{"formula": "Zn2CoNi", "sg": "C2/m", "xc": "DFT-r2SCAN", "remark": "without LO-TO splitting", "highest optical phonon frequency at Γ [cm⁻¹]": 277}